Task: estimate the r2SCAN (VASP) result for Cu_Al at the (111) CTB in aluminum [Fm-3m].
Answer: Bader charge of Cu (on the site nearest the fault plane) -0.8 e, shortest Cu-Al distance (on the site nearest the fault plane) 2.781 Å, displacement of Cu off its site (on the site nearest the fault plane) 0.00 Å, Bader charge of Cu (far from the fault) -0.8 e, shortest Cu-Al distance (far from the fault) 2.774 Å and displacement of Cu off its site (far from the fault) 0.00 Å

Task: estimate the transition-state theory on HSE06-D3(BJ)//r2SCAN+rVV10 result for the reaction P (second layer) + Si (top layer) → P (top layer) + Si (second layer) (direct exchange between the top two layers; the two bonded atoms swap places directly, with no adatom or vacancy to help) on clean Si(001)-2×1, strained by −1.5% in its plane (2.29 nm² cell) (remark: not checked against measurements; a higher saddle may lie on the way; its electronic state is in doubt).
Answer: log10 of the rate constant of crossing the barrier in s⁻¹ (400 °C) 2.5, log10 of the rate constant of crossing the barrier in s⁻¹ (600 °C) 4.9, log10 of the rate constant of crossing the barrier in s⁻¹ (800 °C) 6.5 and log10 of the rate constant of crossing the barrier in s⁻¹ (1000 °C) 7.6

Task: estimate the DLPNO-CCSD(T)/CBS//B3LYP-D4 plus ωB97M-V/SMD solvation result for Si-Ge bond breaking by F⁻(aq) in SiGe modeled as a Si(GeH3)(OH)2-GeH3 cluster (3 extra explicit H2O, [etchant] = 1 M, associative pathway) (remark: this method missed its lab check; the change with temperature is unreliable; ωB97M-V's barriers for Ge and SiGe are far above those from measured etch rates).
Answer: log10 of the Eyring rate per bond in s⁻¹ (80 °C, 1 mol/L of etchant) 3.8

Q: What does harmonic transition-state theory on rev-vdW-DF2 give for the dissociation of adsorbed MoOF3 into adsorbed MoOF2 and F on Mo(321) (remark: this method missed its lab check on barriers)?
A: The log10 of the forward rate constant in s⁻¹ (200 °C) is 12.2, the log10 of the forward rate constant in s⁻¹ (300 °C) is 12.4, the log10 of the forward rate constant in s⁻¹ (400 °C) is 12.5 and the log10 of the backward rate constant in s⁻¹ (300 °C, per site at unit coverages) is 5.4.

Q: What does B2GP-PLYP-D3(BJ)//ωB97X-D3(BJ) give for the gas-phase reaction e + (ZnCl2)2 → ZnCl2⁺ + ZnCl2 + 2e (dissociative ionisation) (remark: not checked against measurements)?
A: The thermochemical threshold energy at 0 K is 12.63 eV.

Task: estimate the RPBE on PBEsol geometries result for Sb_Ir at the 60° 1/2⟨110⟩ dislocation in iridium [Fm-3m] (dislocation with b = 1/2⟨110⟩ lying along ⟨110⟩ in the (111) slip plane, defect–image distance 8.1 Å along the line) (remark: the same calculation in r2SCAN missed its lab check in other metals).
Answer: binding energy to the dislocation (positive if they attract) 1.12 eV

Task: estimate the r2SCAN+rVV10 result for the reaction O-H* + SnMe(NMe2)3 → O-SnMe(NMe2)2* + HNMe2 (first ligand exchange) on hydroxylated ZnO (wurtzite) (0001), 5.6 bridging OH/nm^2 (1.08 nm² surface cell) (remark: the polar slab has an unscreened field).
Answer: length of the new Sn-O bond in the product 2.14 Å

Task: estimate the LAK ΔSCF on r2SCAN geometries result for the nearest metal to an H on metal at an O vacancy holding one H (charge +1) in amorphous gallium-zinc oxide (1:1 Ga:Zn) (remark: not checked against measurements; a learned potential made the glass; without the cell's charged background, about 0.2 eV higher per unit of positive charge; some sites include a lasting rearrangement of the glass).
Answer: core-level Zn 2p binding-energy shift (relative to its element's mean in the defect-free film, mean over 4 sites where that is Zn) 0.08 eV, core-level Zn 2p binding-energy shift (relative to its element's mean in the defect-free film, lowest of 4 sites where that is Zn) -0.05 eV and core-level Zn 2p binding-energy shift (relative to its element's mean in the defect-free film, highest of 4 sites where that is Zn) 0.28 eV

Q: What does r2SCAN+rVV10//rev-vdW-DF2 give for the reaction Ta(N(CH3)2)3* → Ta(N(CH3)2)2* + N(CH3)2* on N-terminated ε-TaN(10-11) (remark: this method puts whole depositions too far uphill)?
A: The reaction energy (each species adsorbed separately) is -0.54 eV.

Q: What does DD-PBE0 + transition-state theory with r2SCAN prefactors give for V_O defect in amorphous Ga-Zn oxide, Ga/Zn = 5/1 (number of atoms: 174, sample index: 2) (remark: a learned potential made the glass; not checked against measurements)?
A: The log10 of the defect's diffusivity in cm²/s (charge +2, at 100 °C) is -24.6, the log10 of the defect's diffusivity in cm²/s (charge +2, at 200 °C) is -19.4, the log10 of the defect's diffusivity in cm²/s (charge +2, at 300 °C) is -16.1 and the log10 of the defect's diffusivity in cm²/s (charge +2, at 400 °C) is -13.8.

Q: What does ωB97M-V//ωB97X-D3(BJ) give for the gas-phase dissociation W(SiMe3)F5⁺ (rearranged) → WF5⁺ + SiMe3 (remark: not checked against measurements)?
A: The dissociation energy at 0 K is 4.47 eV.

Q: What does DFT (r2SCAN) give for an O atom (bonded to 2 In and 1 Ga; 3.80 Å from the defect) at interstitial H (charge -1; as H on metal; nearest metals Ga at 1.6 Å, Ga at 2.0 Å, Ga at 2.8 Å, In at 3.2 Å and In at 3.2 Å) in amorphous indium-gallium oxide (1:1 In:Ga) (remark: such values missed their lab check; a learned potential made the glass; usually not the lowest form at this charge)?
A: The quadrupole coupling C_Q of ¹⁷O is 4.99 MHz and the field-gradient asymmetry η is 0.47.

Q: What does r2SCAN+rVV10 give for the etch step F2(g) → F (on a further Ge) + F (on the site's own Ge), with none of the surface's bonds parted (the first reaction of F2 near the Ge-Si dimer bond of (*Ge)2(*SiF)GeF) on Si0.5Ge0.5(100)-(2×1) with one F per dimer atom (1.22 nm² surface cell) (remark: not checked against measurements; one random arrangement of the alloy)?
A: The adsorption energy before reaction (negative if bound) is -0.22 eV.

Task: estimate the CCSD(T)//PBE0-D3(BJ) result for the gas-phase reaction Ti(nPr)(OMe)3 → TiH(OMe)3 + propene (remark: not checked against measurements).
Answer: reaction enthalpy at 298 K 114.6 kJ/mol

Task: estimate the r2SCAN on r2SCAN+rVV10 geometries result for a free-standing (101) slab of polar orthorhombic (Pca21) HfO2 with 5 cation layers (polar axis: c, adsorbates: none) (remark: not checked against measurements).
Answer: energy of the crystal that it was cut from relative to the bulk monoclinic (P21/c) phase 61.7 meV per cation

Task: estimate the ωB97M-V//ωB97X-D3(BJ) result for the gas-phase dissociative electron attachment e⁻ + SiMe2(NEtMe) → SiMe2⁻ + NEtMe (remark: not checked against measurements).
Answer: thermochemical threshold energy at 0 K 2.42 eV